Relaxed structures from a DFT study of the ligand transfer F* + Ga(NMe2)3 → NMe2* + GaF(NMe2)2, which hands NMe2 to a top Al atom (originally bonded to 5 F) on α-AlF3(01-12) at its fivefold site

They can include metastable forms and reference structures, such as a clean host or a free molecule. Learned potentials proposed many of the starting structures, and made any amorphous part.

A slab (Al48C6F144GaH18N3), relaxed in r2SCAN+rVV10 with the first 56 atoms held:
220
Lattice="13.872 0 0 0.5614 13.8607 0 0 0 27.5" pbc="T T F"
F 6.68 0.451 6
F 13.616 0.451 6.001
F 3.353 3.916 6
F 10.285 3.914 6.001
F 6.958 7.379 6.001
F 13.898 7.383 6
F 3.633 10.847 6
F 10.57 10.849 6
F 1.965 0.369 7.363
F 8.901 0.369 7.363
F 3.991 1.794 7.396
F 10.927 1.794 7.397
F 5.574 3.834 7.363
F 12.509 3.834 7.362
F 0.663 5.26 7.395
F 7.6 5.259 7.396
F 2.246 7.3 7.363
F 9.181 7.299 7.362
F 4.272 8.725 7.396
F 11.207 8.725 7.395
F 5.854 10.765 7.363
F 12.791 10.765 7.363
F 0.944 12.19 7.396
F 7.88 12.19 7.396
Al 0.153 0.141 7.579
Al 7.089 0.141 7.579
Al 3.762 3.606 7.579
Al 10.697 3.606 7.58
Al 0.434 7.072 7.579
Al 7.37 7.071 7.579
Al 4.042 10.536 7.579
Al 10.978 10.537 7.579
Al 3.605 0.18 7.966
Al 10.541 0.18 7.967
Al 0.277 3.646 7.966
Al 7.214 3.645 7.967
Al 3.886 7.111 7.966
Al 10.822 7.111 7.965
Al 0.559 10.576 7.966
Al 7.494 10.576 7.966
F 6.93 1.913 8.076
F 13.866 1.913 8.076
F 2.002 3.298 8.083
F 8.938 3.297 8.086
F 3.603 5.378 8.076
F 10.539 5.378 8.075
F 5.611 6.763 8.085
F 12.546 6.763 8.082
F 7.211 8.843 8.075
F 14.147 8.843 8.077
F 2.283 10.227 8.084
F 9.219 10.228 8.083
F 3.883 12.308 8.076
F 10.819 12.308 8.077
F 5.891 13.693 8.084
F 12.827 13.693 8.084
F 4.128 3.342 9.416
F 0.81 6.802 9.42
F 7.749 6.817 9.41
F 4.42 10.274 9.424
F 11.359 10.253 9.414
F 1.107 13.73 9.419
F 11.045 3.357 9.473
F 8.007 13.768 9.477
F 3.326 0.607 9.623
F 10.234 0.606 9.609
F 6.916 4.058 9.609
F 13.846 4.07 9.614
F 3.555 7.546 9.609
F 10.499 7.512 9.616
F 7.177 10.989 9.616
F 14.112 11.004 9.614
F 11.516 12.388 10.849
F 12.412 0.587 10.858
F 0.696 2.011 10.882
F 2.121 4.075 10.889
F 4.258 5.497 10.867
F 12.661 7.518 10.86
F 5.718 7.557 10.857
F 0.938 8.946 10.874
F 7.882 8.95 10.894
F 2.407 10.998 10.871
F 9.347 10.984 10.869
F 4.567 12.418 10.889
F 5.48 0.617 10.984
F 7.609 2.013 10.985
F 9.073 4.06 10.977
F 11.199 5.462 10.956
Al 0.288 0.276 11.132
Al 3.869 3.75 11.127
Al 0.537 7.205 11.133
Al 7.472 7.217 11.119
Al 4.162 10.681 11.139
Al 11.096 10.66 11.124
Al 7.233 0.267 11.261
Al 10.698 0.256 11.319
Al 10.824 3.717 11.254
Al 7.333 3.761 11.327
Al 4.009 7.224 11.34
Al 10.946 7.195 11.348
Al 0.695 10.675 11.344
Al 3.759 0.29 11.365
Al 0.411 3.741 11.351
Al 7.63 10.677 11.354
F 7.058 5.535 11.547
F 10.442 1.992 11.645
F 3.477 2.054 11.619
F 5.573 3.431 11.573
F 12.562 3.373 11.595
F 14.029 5.507 11.615
F 2.255 6.897 11.613
F 9.186 6.892 11.611
F 3.759 8.985 11.614
F 10.707 8.967 11.602
F 5.874 10.343 11.62
F 12.813 10.346 11.613
F 7.376 12.414 11.623
F 14.326 12.439 11.619
F 2.561 13.812 11.612
F 9.533 13.761 11.608
F 13.844 0.749 12.876
F 3.587 4.234 12.864
F 7.14 7.645 12.86
F 14.086 7.686 12.867
F 10.775 11.123 12.867
F 3.835 11.15 12.874
F 7.045 0.576 13.03
F 7.602 3.637 13.035
F 10.673 4.073 13.019
F 11.712 13.777 13.027
F 4.123 0.013 13.085
F 0.763 3.473 13.086
F 4.39 6.956 13.065
F 11.352 6.964 13.059
F 1.089 10.393 13.065
F 8.035 10.425 13.083
F 9.167 0.637 14.428
F 2.143 0.651 14.409
F 4.301 2.183 14.411
F 0.919 5.618 14.373
F 2.364 7.599 14.406
F 9.302 7.601 14.369
F 11.477 9.048 14.42
F 4.534 9.096 14.417
F 12.935 11.007 14.389
F 5.997 11.063 14.383
F 1.248 12.535 14.387
Al 0.416 0.415 14.51
F 11.269 2.029 14.457
Al 3.96 3.912 14.514
F 5.675 4.255 14.548
Al 0.622 7.349 14.511
Al 7.559 7.363 14.505
Al 4.256 10.835 14.52
Al 11.188 10.767 14.502
F 7.857 5.642 14.555
F 8.203 12.514 14.621
F 12.675 4.069 14.651
Al 10.893 0.316 14.791
F 9.152 3.434 14.831
Al 7.433 3.88 14.842
Al 3.915 0.418 14.902
Al 7.403 0.44 14.864
F 6.987 2.166 14.867
Al 10.902 3.771 14.852
Al 0.57 3.874 14.926
Al 11.058 7.295 14.873
Al 4.122 7.351 14.899
Al 0.831 10.79 14.891
Al 7.748 10.79 14.918
F 2.356 3.513 15.043
F 10.694 5.547 15.033
F 12.668 0.038 15.109
F 5.657 0.061 15.113
F 3.749 5.56 15.119
F 5.922 7.036 15.088
F 12.875 7.006 15.105
F 0.499 8.994 15.136
F 7.428 8.99 15.087
F 2.626 10.49 15.103
F 9.573 10.467 15.138
F 11.104 12.419 15.117
F 0.275 2.043 15.173
F 4.117 12.468 15.151
F 10.666 0.609 16.52
F 3.587 0.85 16.485
F 7.373 4.058 16.529
F 0.542 4.361 16.528
F 10.764 7.699 16.47
F 3.845 7.76 16.49
F 7.334 10.982 16.528
F 0.516 11.238 16.467
N 7.873 0.712 16.796
N 10.717 3.385 16.804
H 12.438 2.124 16.949
H 9.601 12.778 16.938
H 6.375 2.183 17.215
H 9.314 4.953 17.185
Ga 9.432 1.906 17.33
H 5.866 0.504 17.482
C 11.983 2.962 17.47
H 12.685 3.792 17.472
H 11.01 5.385 17.482
H 7.944 12.646 17.52
C 8.814 13.295 17.478
C 6.692 1.209 17.572
C 10.266 4.592 17.564
H 11.782 2.672 18.504
H 9.148 13.498 18.497
H 6.959 1.287 18.627
H 10.156 4.334 18.619
H 10.968 0.333 19.214
N 9.505 1.844 19.168
H 8.052 3.34 19.447
C 10.361 0.934 19.894
C 8.685 2.666 20.028
H 9.782 0.238 20.522
H 11.051 1.472 20.563
H 8.023 2.06 20.666
H 9.298 3.286 20.702

A slab (Al48C6F144GaH18N3), relaxed in r2SCAN+rVV10 with the first 56 atoms held:
220
Lattice="13.872 0 0 0.5614 13.8607 0 0 0 27.5" pbc="T T F"
F 6.68 0.451 6
F 13.616 0.451 6.001
F 3.353 3.916 6
F 10.285 3.914 6.001
F 6.958 7.379 6.001
F 13.898 7.383 6
F 3.633 10.847 6
F 10.57 10.849 6
F 1.965 0.369 7.363
F 8.901 0.369 7.363
F 3.991 1.794 7.396
F 10.927 1.794 7.397
F 5.574 3.834 7.363
F 12.509 3.834 7.362
F 0.663 5.26 7.395
F 7.6 5.259 7.396
F 2.246 7.3 7.363
F 9.181 7.299 7.362
F 4.272 8.725 7.396
F 11.207 8.725 7.395
F 5.854 10.765 7.363
F 12.791 10.765 7.363
F 0.944 12.19 7.396
F 7.88 12.19 7.396
Al 0.153 0.141 7.579
Al 7.089 0.141 7.579
Al 3.762 3.606 7.579
Al 10.697 3.606 7.58
Al 0.434 7.072 7.579
Al 7.37 7.071 7.579
Al 4.042 10.536 7.579
Al 10.978 10.537 7.579
Al 3.605 0.18 7.966
Al 10.541 0.18 7.967
Al 0.277 3.646 7.966
Al 7.214 3.645 7.967
Al 3.886 7.111 7.966
Al 10.822 7.111 7.965
Al 0.559 10.576 7.966
Al 7.494 10.576 7.966
F 6.93 1.913 8.076
F 13.866 1.913 8.076
F 2.002 3.298 8.083
F 8.938 3.297 8.086
F 3.603 5.378 8.076
F 10.539 5.378 8.075
F 5.611 6.763 8.085
F 12.546 6.763 8.082
F 7.211 8.843 8.075
F 14.147 8.843 8.077
F 2.283 10.227 8.084
F 9.219 10.228 8.083
F 3.883 12.308 8.076
F 10.819 12.308 8.077
F 5.891 13.693 8.084
F 12.827 13.693 8.084
F 4.142 3.329 9.412
F 0.815 6.818 9.409
F 7.745 6.808 9.42
F 4.42 10.265 9.426
F 11.353 10.277 9.428
F 8.004 13.733 9.412
F 11.05 3.37 9.477
F 1.046 13.776 9.474
F 3.337 0.606 9.616
F 10.293 0.616 9.617
F 13.824 4.014 9.614
F 6.911 4.087 9.611
F 3.559 7.538 9.611
F 10.498 7.526 9.613
F 7.185 11.005 9.615
F 14.126 10.952 9.627
F 2.123 4.054 10.835
F 5.467 0.61 10.95
F 7.594 2.024 10.858
F 4.264 5.471 10.87
F 11.2 5.484 10.95
F 5.722 7.529 10.852
F 12.662 7.555 10.864
F 7.879 8.953 10.872
F 2.414 10.968 10.9
F 9.35 11.011 10.9
F 4.604 12.395 10.889
F 11.518 12.411 10.892
F 0.685 1.997 11.042
F 9.064 4.082 10.965
F 0.955 8.926 10.952
Al 7.215 0.279 11.129
F 12.408 0.6 11.089
Al 3.865 3.729 11.122
Al 0.537 7.193 11.123
Al 7.473 7.215 11.132
Al 4.168 10.664 11.145
Al 11.105 10.678 11.149
Al 0.301 0.238 11.258
Al 0.411 3.747 11.341
Al 10.818 3.742 11.253
Al 7.338 3.756 11.339
Al 4.013 7.199 11.337
Al 10.944 7.221 11.343
Al 7.633 10.68 11.348
Al 3.751 0.264 11.358
Al 10.666 0.281 11.356
Al 0.697 10.656 11.379
F 13.994 5.51 11.52
F 2.599 13.724 11.541
F 9.476 13.777 11.508
F 3.479 2.031 11.614
F 10.397 2.028 11.63
F 5.578 3.419 11.586
F 12.555 3.401 11.641
F 7.074 5.522 11.608
F 2.26 6.861 11.596
F 9.183 6.905 11.614
F 3.776 8.961 11.624
F 10.687 8.989 11.604
F 5.883 10.335 11.619
F 12.812 10.323 11.632
F 7.369 12.441 11.622
F 14.298 12.388 11.6
F 7.06 0.753 12.887
F 3.545 4.19 12.864
F 14.094 7.527 12.891
F 7.123 7.698 12.862
F 3.857 11.135 12.886
F 10.824 11.155 12.904
F 0.238 0.464 13.023
F 10.607 4.118 13.008
F 11.339 6.996 13.05
F 4.068 0.007 13.102
F 7.654 3.479 13.053
F 0.879 3.75 13.058
F 4.414 6.906 13.054
F 1.067 10.437 13.124
F 8.028 10.386 13.067
F 11.337 13.835 13.103
F 2.369 7.495 14.328
F 8.238 12.535 14.34
F 4.253 2.133 14.435
F 11.165 2.085 14.427
F 5.679 4.124 14.398
F 7.823 5.644 14.415
F 9.277 7.651 14.351
F 4.555 9.05 14.382
F 11.484 9.091 14.396
F 6.015 11.026 14.41
Al 3.949 3.862 14.508
F 12.683 4.244 14.471
Al 0.622 7.298 14.548
Al 7.546 7.378 14.506
Al 4.272 10.789 14.526
Al 7.333 0.402 14.552
Al 11.204 10.818 14.555
F 12.949 11.031 14.57
F 2.156 0.642 14.723
F 0.09 2.129 14.663
Al 10.935 3.857 14.819
F 1.277 12.461 14.765
F 13.092 13.779 14.765
Al 0.376 0.374 14.876
Al 10.844 0.369 14.902
F 9.045 0.637 14.908
Al 0.516 3.82 14.862
Al 7.434 3.873 14.865
F 0.924 5.598 14.888
Al 4.126 7.311 14.872
Al 11.03 7.358 14.854
Al 7.784 10.807 14.885
Al 3.924 0.366 14.954
F 9.176 3.528 14.977
F 10.631 5.62 15.016
Al 0.86 10.724 15
F 6.277 13.841 14.992
F 7.08 2.059 15.098
F 2.321 3.523 15.117
F 3.812 5.505 15.125
F 5.924 7.036 15.109
F 12.834 7.027 15.086
F 0.526 8.927 15.086
F 2.671 10.407 15.126
F 9.572 10.467 15.104
F 7.424 9.015 15.154
F 4.147 12.42 15.182
F 11.037 12.445 15.239
F 3.773 7.733 16.445
F 10.737 7.783 16.448
F 7.153 4.267 16.467
F 7.513 11.297 16.456
F 3.988 0.78 16.572
F 11.078 0.784 16.584
F 0.209 3.646 16.574
F 0.589 10.793 16.645
N 11.28 3.589 16.744
N 0.096 0.723 16.81
H 12.576 5.299 16.87
H 1.814 1.988 17.02
H 9.579 2.333 17.138
H 13.192 12.941 17.126
Ga 12.621 2.175 17.282
H 9.318 4.056 17.421
C 11.748 4.85 17.406
H 10.929 5.566 17.442
H 2.045 0.322 17.534
C 1.339 1.149 17.515
C 10.038 3.243 17.509
H 0.984 12.657 17.622
C 14.063 13.399 17.583
H 12.061 4.633 18.428
H 1.105 1.422 18.546
H 10.29 3.114 18.563
H 13.821 13.698 18.605
N 12.607 2.222 19.127
H 11.065 0.804 19.309
H 0.281 3.639 19.28
C 11.724 1.412 19.932
C 13.498 3.04 19.916
H 12.28 0.726 20.592
H 11.085 2.03 20.583
H 0.268 2.433 20.574
H 12.942 3.735 20.566

A slab (Al48C2F143H6N), relaxed in r2SCAN+rVV10 with the first 56 atoms held:
200
Lattice="13.872 0 0 0.5614 13.8607 0 0 0 27.5" pbc="T T F"
F 6.68 0.451 6
F 13.616 0.451 6.001
F 3.353 3.916 6
F 10.285 3.914 6.001
F 6.958 7.379 6.001
F 13.898 7.383 6
F 3.633 10.847 6
F 10.57 10.849 6
F 1.965 0.369 7.363
F 8.901 0.369 7.363
F 3.991 1.794 7.396
F 10.927 1.794 7.397
F 5.574 3.834 7.363
F 12.509 3.834 7.362
F 0.663 5.26 7.395
F 7.6 5.259 7.396
F 2.246 7.3 7.363
F 9.181 7.299 7.362
F 4.272 8.725 7.396
F 11.207 8.725 7.395
F 5.854 10.765 7.363
F 12.791 10.765 7.363
F 0.944 12.19 7.396
F 7.88 12.19 7.396
Al 0.153 0.141 7.579
Al 7.089 0.141 7.579
Al 3.762 3.606 7.579
Al 10.697 3.606 7.58
Al 0.434 7.072 7.579
Al 7.37 7.071 7.579
Al 4.042 10.536 7.579
Al 10.978 10.537 7.579
Al 3.605 0.18 7.966
Al 10.541 0.18 7.967
Al 0.277 3.646 7.966
Al 7.214 3.645 7.967
Al 3.886 7.111 7.966
Al 10.822 7.111 7.965
Al 0.559 10.576 7.966
Al 7.494 10.576 7.966
F 6.93 1.913 8.076
F 13.866 1.913 8.076
F 2.002 3.298 8.083
F 8.938 3.297 8.086
F 3.603 5.378 8.076
F 10.539 5.378 8.075
F 5.611 6.763 8.085
F 12.546 6.763 8.082
F 7.211 8.843 8.075
F 14.147 8.843 8.077
F 2.283 10.227 8.084
F 9.219 10.228 8.083
F 3.883 12.308 8.076
F 10.819 12.308 8.077
F 5.891 13.693 8.084
F 12.827 13.693 8.084
F 4.135 3.336 9.415
F 0.814 6.8 9.419
F 7.746 6.807 9.42
F 4.421 10.267 9.422
F 11.359 10.27 9.417
F 1.094 13.732 9.424
F 8.031 13.734 9.422
F 11.045 3.364 9.473
F 3.295 0.605 9.615
F 10.24 0.592 9.624
F 6.933 4.08 9.616
F 13.853 4.067 9.616
F 3.563 7.541 9.611
F 10.5 7.519 9.614
F 7.175 11.003 9.612
F 14.117 10.999 9.615
F 5.463 0.599 10.879
F 12.401 0.588 10.896
F 0.697 2.007 10.885
F 7.611 2.019 10.879
F 2.134 4.064 10.892
F 4.27 5.484 10.866
F 11.208 5.473 10.949
F 5.728 7.534 10.863
F 12.67 7.524 10.857
F 0.945 8.94 10.88
F 7.877 8.95 10.874
F 2.41 10.988 10.874
F 9.342 10.997 10.869
F 4.56 12.409 10.875
F 11.5 12.408 10.889
F 9.078 4.071 11.005
Al 0.281 0.272 11.141
Al 7.218 0.279 11.137
Al 3.882 3.74 11.127
Al 0.545 7.199 11.134
Al 7.48 7.211 11.133
Al 4.161 10.671 11.137
Al 11.097 10.672 11.13
Al 3.75 0.278 11.346
Al 10.835 3.73 11.251
Al 4.018 7.211 11.341
Al 10.953 7.209 11.342
Al 0.697 10.669 11.348
Al 7.63 10.678 11.344
Al 10.686 0.273 11.374
Al 0.422 3.736 11.354
Al 7.348 3.75 11.351
F 3.494 2.04 11.614
F 10.428 2.019 11.642
F 5.59 3.415 11.573
F 12.569 3.377 11.598
F 7.082 5.518 11.608
F 14.038 5.502 11.614
F 2.265 6.885 11.608
F 9.194 6.898 11.614
F 3.772 8.974 11.615
F 10.703 8.978 11.59
F 12.815 10.346 11.609
F 5.876 10.352 11.611
F 7.381 12.44 11.613
F 14.328 12.431 11.619
F 2.561 13.805 11.612
F 9.489 13.804 11.616
F 6.919 0.744 12.876
F 13.855 0.738 12.878
F 3.615 4.211 12.867
F 7.15 7.68 12.867
F 14.103 7.658 12.873
F 3.854 11.139 12.875
F 10.782 11.128 12.864
F 10.688 4.104 13.014
F 11.366 6.997 13.048
F 0.794 3.482 13.086
F 7.614 3.478 13.073
F 4.409 6.935 13.06
F 1.098 10.382 13.063
F 8.011 10.389 13.063
F 4.71 13.855 13.062
F 11.617 13.856 13.103
F 2.144 0.635 14.408
F 4.32 2.134 14.377
F 7.853 5.628 14.447
F 2.386 7.577 14.388
F 9.306 7.632 14.369
F 4.54 9.072 14.41
F 11.508 9.077 14.407
F 6.005 11.028 14.433
F 12.955 11.028 14.385
F 1.269 12.52 14.386
F 8.164 12.526 14.375
Al 0.404 0.395 14.517
Al 7.314 0.403 14.521
F 9.053 0.624 14.527
F 11.248 2.091 14.541
Al 3.994 3.87 14.515
F 5.72 4.132 14.545
F 0.95 5.606 14.463
Al 0.643 7.34 14.521
Al 7.571 7.363 14.511
Al 4.261 10.81 14.522
Al 11.207 10.799 14.503
F 12.716 4.123 14.611
Al 10.955 3.849 14.828
Al 3.904 0.395 14.895
F 9.215 3.482 14.9
Al 0.596 3.836 14.934
Al 7.485 3.855 14.905
Al 4.14 7.324 14.895
Al 11.072 7.348 14.858
Al 0.84 10.788 14.894
Al 7.778 10.791 14.9
Al 10.856 0.364 14.985
F 2.388 3.487 15.046
F 10.696 5.612 15.003
F 5.692 0.049 15.092
F 12.673 0.023 15.105
F 0.267 2.033 15.147
F 7.138 2.042 15.141
F 3.811 5.524 15.107
F 5.941 7.028 15.093
F 12.885 7.018 15.101
F 0.522 8.987 15.131
F 7.435 8.999 15.145
F 2.639 10.476 15.104
F 9.574 10.457 15.07
F 11.077 12.41 15.139
F 4.133 12.457 15.131
H 10.626 0.597 16.527
F 3.626 0.837 16.475
F 7.36 4.211 16.535
F 3.838 7.728 16.482
F 10.782 7.749 16.459
F 0.538 11.219 16.473
F 7.522 11.236 16.484
F 0.539 4.206 16.565
N 10.937 3.81 16.846
H 9.523 2.338 16.952
H 12.73 4.78 17.348
H 11.273 5.793 17.418
C 10.134 3.055 17.478
C 11.681 4.805 17.63
H 10.048 3.112 18.561
H 11.58 4.594 18.694

A slab (Al48C6F144GaH18N3), relaxed in r2SCAN+rVV10 with the first 56 atoms held:
220
Lattice="13.872 0 0 0.5614 13.8607 0 0 0 27.5" pbc="T T F"
F 6.68 0.451 6
F 13.616 0.451 6.001
F 3.353 3.916 6
F 10.285 3.914 6.001
F 6.958 7.379 6.001
F 13.898 7.383 6
F 3.633 10.847 6
F 10.57 10.849 6
F 1.965 0.369 7.363
F 8.901 0.369 7.363
F 3.991 1.794 7.396
F 10.927 1.794 7.397
F 5.574 3.834 7.363
F 12.509 3.834 7.362
F 0.663 5.26 7.395
F 7.6 5.259 7.396
F 2.246 7.3 7.363
F 9.181 7.299 7.362
F 4.272 8.725 7.396
F 11.207 8.725 7.395
F 5.854 10.765 7.363
F 12.791 10.765 7.363
F 0.944 12.19 7.396
F 7.88 12.19 7.396
Al 0.153 0.141 7.579
Al 7.089 0.141 7.579
Al 3.762 3.606 7.579
Al 10.697 3.606 7.58
Al 0.434 7.072 7.579
Al 7.37 7.071 7.579
Al 4.042 10.536 7.579
Al 10.978 10.537 7.579
Al 3.605 0.18 7.966
Al 10.541 0.18 7.967
Al 0.277 3.646 7.966
Al 7.214 3.645 7.967
Al 3.886 7.111 7.966
Al 10.822 7.111 7.965
Al 0.559 10.576 7.966
Al 7.494 10.576 7.966
F 6.93 1.913 8.076
F 13.866 1.913 8.076
F 2.002 3.298 8.083
F 8.938 3.297 8.086
F 3.603 5.378 8.076
F 10.539 5.378 8.075
F 5.611 6.763 8.085
F 12.546 6.763 8.082
F 7.211 8.843 8.075
F 14.147 8.843 8.077
F 2.283 10.227 8.084
F 9.219 10.228 8.083
F 3.883 12.308 8.076
F 10.819 12.308 8.077
F 5.891 13.693 8.084
F 12.827 13.693 8.084
F 4.113 3.348 9.42
F 0.81 6.802 9.42
F 7.749 6.83 9.405
F 4.417 10.273 9.424
F 11.355 10.255 9.416
F 1.104 13.733 9.42
F 11.029 3.356 9.473
F 8.009 13.783 9.481
F 3.322 0.61 9.621
F 10.236 0.604 9.612
F 6.951 4.021 9.618
F 13.876 4.07 9.618
F 3.555 7.544 9.608
F 10.493 7.521 9.611
F 7.177 10.968 9.62
F 14.109 11.001 9.615
F 12.658 7.518 10.848
F 12.411 0.587 10.86
F 0.712 2.011 10.892
F 4.262 5.496 10.878
F 11.2 5.46 10.924
F 5.715 7.576 10.868
F 0.933 8.946 10.88
F 7.876 8.938 10.934
F 2.4 10.999 10.873
F 9.339 10.973 10.877
F 4.563 12.416 10.881
F 11.512 12.385 10.853
F 5.477 0.615 10.976
F 2.137 4.089 10.95
Al 0.286 0.277 11.137
F 7.625 2.016 11.081
Al 3.879 3.746 11.142
F 9.068 4.055 11.067
Al 0.532 7.203 11.132
Al 7.467 7.21 11.119
Al 4.155 10.682 11.138
Al 11.09 10.658 11.129
Al 10.839 3.715 11.25
Al 7.228 0.256 11.265
Al 10.698 0.253 11.328
Al 4.003 7.228 11.338
Al 10.943 7.192 11.335
Al 0.688 10.675 11.348
Al 3.754 0.288 11.359
Al 0.422 3.74 11.365
Al 7.323 3.765 11.36
Al 7.623 10.667 11.364
F 5.577 3.391 11.532
F 7.022 5.535 11.479
F 10.447 1.993 11.649
F 3.47 2.051 11.625
F 12.577 3.356 11.569
F 14.021 5.505 11.619
F 2.249 6.894 11.609
F 9.183 6.873 11.596
F 3.744 8.988 11.61
F 10.701 8.962 11.6
F 5.864 10.339 11.624
F 12.807 10.345 11.617
F 7.368 12.399 11.608
F 14.32 12.439 11.62
F 2.557 13.806 11.608
F 9.53 13.754 11.606
F 13.834 0.747 12.882
F 3.72 4.221 12.909
F 7.144 7.534 12.894
F 14.072 7.678 12.866
F 10.765 11.123 12.872
F 3.831 11.153 12.875
F 7.013 0.512 13.026
F 10.755 4.105 12.996
F 11.357 6.963 13.04
F 11.707 13.773 13.035
F 0.771 3.479 13.105
F 7.411 3.829 13.116
F 4.381 6.966 13.057
F 1.075 10.396 13.071
F 8.014 10.403 13.097
F 4.671 13.858 13.074
F 9.278 7.538 14.325
F 2.127 0.642 14.396
F 9.139 0.617 14.385
F 11.277 2.035 14.421
F 4.312 2.168 14.381
F 0.922 5.621 14.408
F 2.346 7.614 14.379
F 11.453 9.048 14.398
F 4.514 9.096 14.412
F 5.985 11.043 14.411
F 12.921 11.002 14.405
F 1.22 12.536 14.404
Al 0.394 0.416 14.52
Al 0.607 7.35 14.512
Al 4.24 10.835 14.523
Al 11.174 10.773 14.51
Al 3.989 3.891 14.582
Al 7.547 7.32 14.556
F 8.196 12.474 14.621
F 9.176 3.419 14.66
F 12.696 4.076 14.664
Al 10.861 0.336 14.806
F 7 2.124 14.786
Al 10.926 3.775 14.823
Al 11.043 7.295 14.848
Al 3.898 0.41 14.884
Al 7.387 0.388 14.852
Al 7.475 3.808 14.937
F 7.826 5.611 14.915
Al 4.091 7.359 14.884
Al 0.816 10.789 14.902
Al 7.74 10.761 14.937
Al 0.581 3.87 14.951
F 5.681 4.17 15.017
F 10.694 5.548 14.995
F 5.633 0.031 15.088
F 12.644 0.055 15.133
F 2.372 3.504 15.068
F 3.734 5.57 15.08
F 5.883 7.035 15.081
F 12.857 7.011 15.103
F 0.485 8.991 15.142
F 7.436 8.955 15.11
F 2.612 10.489 15.104
F 11.092 12.425 15.13
F 0.28 2.043 15.187
F 9.566 10.452 15.15
F 4.096 12.466 15.152
F 10.713 7.707 16.437
F 10.553 0.701 16.488
F 3.573 0.872 16.461
F 3.808 7.755 16.478
F 7.332 10.959 16.547
F 0.509 11.225 16.482
F 0.547 4.343 16.557
F 7.753 3.625 16.655
N 7.806 0.682 16.766
N 10.691 3.429 16.755
H 12.334 2.061 16.899
H 9.666 12.85 16.978
H 6.105 1.96 17.054
H 9.458 5.144 17.131
Ga 9.215 2.097 17.258
C 11.919 2.911 17.43
H 5.858 0.278 17.522
C 6.577 1.096 17.511
H 12.669 3.698 17.469
C 10.353 4.669 17.519
H 11.177 5.38 17.456
H 8.017 12.607 17.549
C 8.834 13.321 17.489
H 6.84 1.338 18.543
H 11.682 2.609 18.451
H 9.141 13.583 18.503
H 10.195 4.413 18.568
N 9.212 2.112 19.102
H 7.771 3.636 19.238
H 10.66 0.598 19.308
C 10.046 1.262 19.92
C 8.384 3.002 19.881
H 7.703 2.448 20.547
H 8.986 3.665 20.523
H 9.447 0.628 20.594
H 10.728 1.848 20.557
